DFT results

r2SCAN predicts that SnSrO3 (space group No. 74) (+2% biaxial strain in the (100) plane, other dimensions held) has an absorption edge at α = 10 μm⁻¹ of 3.562 eV, an optical reflectivity at a wavelength of 589 nm of 12.52 %, a n at 589 nm of 2.095, an imaginary part of the refractive index at 589 nm of 0.000, a n at 193 nm of 2.326 and an imaginary part of the refractive index at 193 nm of 0.447.
HSE06 predicts that BiAlO3 (space group No. 12) (-2% biaxial strain in the (001) plane) has an absorption edge at α = 10 μm⁻¹ of 4.085 eV, an optical reflectivity at a wavelength of 589 nm of 15.17 %, a n at 589 nm of 2.276, an imaginary part of the refractive index at 589 nm of 0.000, a n at 193 nm of 2.479 and an imaginary part of the refractive index at 193 nm of 1.403.
rev-vdW-DF2 predicts that chalcostibite CuSbS2 has an absorption edge at α = 10 μm⁻¹ of 1.412 eV, an optical reflectivity at a wavelength of 589 nm of 48.34 %, a n at 589 nm of 4.354, an imaginary part of the refractive index at 589 nm of 2.246, a n at 193 nm of 1.627 and an imaginary part of the refractive index at 193 nm of 1.915.
HSE03 gives ZrCu3LiTe4 (space group No. 215) an absorption edge at α = 10 μm⁻¹ of 2.679 eV, an optical reflectivity at a wavelength of 589 nm of 27.48 %, a n at 589 nm of 3.204, an imaginary part of the refractive index at 589 nm of 0.000, a n at 193 nm of 1.792 and an imaginary part of the refractive index at 193 nm of 1.382.
B3LYP gives Zr2PtS3Se3 (space group No. 146) an absorption edge at α = 10 μm⁻¹ of 2.364 eV, an optical reflectivity at a wavelength of 589 nm of 34.39 %, a n at 589 nm of 3.836, an imaginary part of the refractive index at 589 nm of 0.002, a n at 193 nm of 2.075 and an imaginary part of the refractive index at 193 nm of 1.791.
r2SCAN+D3(BJ) predicts that GeF4 (space group No. 217) has an absorption edge at α = 10 μm⁻¹ of 6.703 eV, an optical reflectivity at a wavelength of 589 nm of 2.931 %, a n at 589 nm of 1.413, an imaginary part of the refractive index at 589 nm of 0.000, a n at 193 nm of 1.673 and an imaginary part of the refractive index at 193 nm of 0.024.
HSE06 predicts that AlCdF5 (space group No. 71) has an absorption edge at α = 10 μm⁻¹ of 8.303 eV, an optical reflectivity at a wavelength of 589 nm of 2.483 %, a n at 589 nm of 1.374, an imaginary part of the refractive index at 589 nm of 0.000, a n at 193 nm of 1.454 and an imaginary part of the refractive index at 193 nm of 0.000.
r2SCAN gives GaCs2H4F (space group No. 123) an absorption edge at α = 10 μm⁻¹ of 4.175 eV, an optical reflectivity at a wavelength of 589 nm of 8.300 %, a n at 589 nm of 1.809, an imaginary part of the refractive index at 589 nm of 0.007, a n at 193 nm of 1.840 and an imaginary part of the refractive index at 193 nm of 0.758.
r2SCAN predicts that SnZrSi2O8 (space group No. 82) has an absorption edge at α = 10 μm⁻¹ of 4.479 eV, an optical reflectivity at a wavelength of 589 nm of 11.78 %, a n at 589 nm of 2.045, an imaginary part of the refractive index at 589 nm of 0.000, a n at 193 nm of 2.317 and an imaginary part of the refractive index at 193 nm of 0.504.
SCAN+rVV10 predicts that alpha-TeO2 (space group No. 92) (+3% biaxial strain in the (001) plane, other dimensions held) has an absorption edge at α = 10 μm⁻¹ of 3.550 eV, an optical reflectivity at a wavelength of 589 nm of 18.03 %, a n at 589 nm of 2.476, an imaginary part of the refractive index at 589 nm of 0.000, a n at 193 nm of 1.769 and an imaginary part of the refractive index at 193 nm of 1.292. Experimentally, unstrained TeO2 (P41212) has a refractive index of 2.26 (at 633 nm).
PBEsol gives In2ScYN4 (space group No. 119) (on the lattice of YScGa2N4) an absorption edge at α = 10 μm⁻¹ of 2.939 eV, an optical reflectivity at a wavelength of 589 nm of 27.90 %, a n at 589 nm of 3.239, an imaginary part of the refractive index at 589 nm of 0.001, a n at 193 nm of 2.196 and an imaginary part of the refractive index at 193 nm of 2.022.
B3PW91 gives CdZnCaSO6 (space group No. 146) (remark: doubtful: the cells may differ in a second way, such as a distortion that only some of them made, so their differences needn't come from the stated change) an absorption edge at α = 10 μm⁻¹ of 5.716 eV.
GW (G0W0 from HSE06) gives Al2SeSCl2 (space group No. 6) (-2.4% uniaxial strain along [010]) an absorption edge at α = 10 μm⁻¹ of 6.637 eV, an optical reflectivity at a wavelength of 589 nm of 9.808 %, a n at 589 nm of 1.912, an imaginary part of the refractive index at 589 nm of 0.000, a n at 193 nm of 2.530 and an imaginary part of the refractive index at 193 nm of 0.072.
PBEsol gives HgNa2SiSSe3 (space group No. 8) an absorption edge at α = 10 μm⁻¹ of 2.168 eV, an optical reflectivity at a wavelength of 589 nm of 29.13 %, a n at 589 nm of 3.301, an imaginary part of the refractive index at 589 nm of 0.361, a n at 193 nm of 2.162 and an imaginary part of the refractive index at 193 nm of 1.722.
PBEsol predicts that AlCu2BS4 (space group No. 39) has an absorption edge at α = 10 μm⁻¹ of 2.330 eV, an optical reflectivity at a wavelength of 589 nm of 31.71 %, a n at 589 nm of 3.567, an imaginary part of the refractive index at 589 nm of 0.192, a n at 193 nm of 2.747 and an imaginary part of the refractive index at 193 nm of 2.065.
TPSS gives 2H-AlAgO2 an absorption edge at α = 10 μm⁻¹ of 2.990 eV, an optical reflectivity at a wavelength of 589 nm of 20.68 %, a n at 589 nm of 2.668, an imaginary part of the refractive index at 589 nm of 0.000, a n at 193 nm of 0.907 and an imaginary part of the refractive index at 193 nm of 0.839.
PBEsol predicts that Ag3ZrF7 (space group R3m) has an absorption edge at α = 10 μm⁻¹ of 2.785 eV, an optical reflectivity at a wavelength of 589 nm of 11.66 %, a n at 589 nm of 2.013, an imaginary part of the refractive index at 589 nm of 0.192, a n at 193 nm of 1.843 and an imaginary part of the refractive index at 193 nm of 0.465.
PBEsol predicts that Cu2LiNa2FrP2 (space group No. 12) (at 3 GPa) has an absorption edge at α = 10 μm⁻¹ of 1.262 eV, an optical reflectivity at a wavelength of 589 nm of 35.29 %, a n at 589 nm of 3.474, an imaginary part of the refractive index at 589 nm of 1.207, a n at 193 nm of 1.262 and an imaginary part of the refractive index at 193 nm of 1.303.
rev-vdW-DF2 predicts that GeS (space group No. 129) has an absorption edge at α = 10 μm⁻¹ of 1.013 eV, an optical reflectivity at a wavelength of 589 nm of 60.29 %, a n at 589 nm of 5.493, an imaginary part of the refractive index at 589 nm of 3.629, a n at 193 nm of 0.959 and an imaginary part of the refractive index at 193 nm of 1.704. Experimentally, GeS (Pnma) has a refractive index of 3.267 (at 589 nm).
PBEsol predicts that MgHF (space group No. 31) has an absorption edge at α = 10 μm⁻¹ of 5.325 eV, an optical reflectivity at a wavelength of 589 nm of 6.674 %, a n at 589 nm of 1.697, an imaginary part of the refractive index at 589 nm of 0.000, a n at 193 nm of 2.282 and an imaginary part of the refractive index at 193 nm of 1.093.
r2SCAN gives AuCa2O2I (space group No. 166) (+0.75% biaxial strain in the (10-10) plane) an absorption edge at α = 10 μm⁻¹ of 3.550 eV, an optical reflectivity at a wavelength of 589 nm of 14.74 %, a n at 589 nm of 2.247 and an imaginary part of the refractive index at 589 nm of 0.000.
rev-vdW-DF2 predicts that CdMnS2 (space group No. 115) (remark: not the ground state) has an absorption edge at α = 10 μm⁻¹ of 2.295 eV, an optical reflectivity at a wavelength of 589 nm of 31.05 %, a n at 589 nm of 3.506, an imaginary part of the refractive index at 589 nm of 0.194, a n at 193 nm of 2.072 and an imaginary part of the refractive index at 193 nm of 1.816.
rev-vdW-DF2 gives NaHSe (space group No. 129) an absorption edge at α = 10 μm⁻¹ of 4.280 eV, an optical reflectivity at a wavelength of 589 nm of 13.03 %, a n at 589 nm of 2.130, an imaginary part of the refractive index at 589 nm of 0.001 and a n at 193 nm of 1.863.
r2SCAN gives Li2SrGeSe4 (space group I-42m) (at 0.5 GPa) an absorption edge at α = 10 μm⁻¹ of 3.234 eV, an optical reflectivity at a wavelength of 589 nm of 19.82 %, a n at 589 nm of 2.605, an imaginary part of the refractive index at 589 nm of 0.004, a n at 193 nm of 2.029 and an imaginary part of the refractive index at 193 nm of 1.860.
mBJ predicts that Ba3As2S8 (space group P-3m1) has an absorption edge at α = 10 μm⁻¹ of 3.706 eV, an optical reflectivity at a wavelength of 589 nm of 16.08 %, a n at 589 nm of 2.339, an imaginary part of the refractive index at 589 nm of 0.000, a n at 193 nm of 2.647 and an imaginary part of the refractive index at 193 nm of 1.696.
HSE06 predicts that CdLi4N2 (space group No. 12) (-2.4% biaxial strain in the (0001) plane) has an absorption edge at α = 10 μm⁻¹ of 2.831 eV, an optical reflectivity at a wavelength of 589 nm of 22.20 %, a n at 589 nm of 2.782, a n at 193 nm of 1.670 and an imaginary part of the refractive index at 193 nm of 1.364.
r2SCAN predicts that MgZnAl4O8 (space group Amm2) has an absorption edge at α = 10 μm⁻¹ of 6.412 eV, an optical reflectivity at a wavelength of 589 nm of 8.015 %, a n at 589 nm of 1.790, an imaginary part of the refractive index at 589 nm of 0.000, a n at 193 nm of 2.055 and an imaginary part of the refractive index at 193 nm of 0.154.
PBEsol gives O3-ScNaO2 (+2.25% shear strain between [0001] and [1-100]) an absorption edge at α = 10 μm⁻¹ of 4.695 eV, an optical reflectivity at a wavelength of 589 nm of 12.37 %, a n at 589 nm of 2.085, an imaginary part of the refractive index at 589 nm of 0.000, a n at 193 nm of 2.343 and an imaginary part of the refractive index at 193 nm of 0.880.
HSE06 predicts that ordered Sc0.5Ga0.5N (space group No. 164) has an absorption edge at α = 10 μm⁻¹ of 2.969 eV, an optical reflectivity at a wavelength of 589 nm of 26.00 %, a n at 589 nm of 3.080, an imaginary part of the refractive index at 589 nm of 0.040, a n at 193 nm of 2.939 and an imaginary part of the refractive index at 193 nm of 1.536.
r2SCAN predicts that GaSbO4 (space group No. 13) has an absorption edge at α = 10 μm⁻¹ of 4.348 eV, an optical reflectivity at a wavelength of 589 nm of 12.55 %, a n at 589 nm of 2.097, an imaginary part of the refractive index at 589 nm of 0.002, a n at 193 nm of 2.121 and an imaginary part of the refractive index at 193 nm of 0.474.
GW (G0W0 from HSE06) predicts that BiScO4 (space group No. 65) (+1% biaxial strain in the (010) plane, other dimensions held) has an absorption edge at α = 10 μm⁻¹ of 3.438 eV, an optical reflectivity at a wavelength of 589 nm of 14.76 %, a n at 589 nm of 2.248, an imaginary part of the refractive index at 589 nm of 0.000, a n at 193 nm of 2.158 and an imaginary part of the refractive index at 193 nm of 0.493.
TASK predicts that CdNb2O6 (space group C2/m) (-3.6% biaxial strain in the (001) plane) has an absorption edge at α = 10 μm⁻¹ of 5.082 eV, an optical reflectivity at a wavelength of 589 nm of 12.49 %, a n at 589 nm of 2.093, an imaginary part of the refractive index at 589 nm of 0.000, a n at 193 nm of 2.453 and an imaginary part of the refractive index at 193 nm of 1.276.